r2SCAN predicts that a (100)-oriented film of Al-Cu compound AlCu (around 9 Å in thickness) has a work function of 4.04 eV.
PBE predicts that a (001) slab of S-phase MgCuAl2 (3.5 Å slab) has a work function of 4.19 eV.
RPBE gives an ultrathin sheet of ordered MoVSe1.5Te2.5 (No. 6) (1-layer slab) (remark: doubtful) a work function of 4.58 eV.
PBEsol gives a (11-20) slab of ordered Hf0.5Zr0.5 (No. 187) (4.8 Å slab) a work function of 3.36 eV.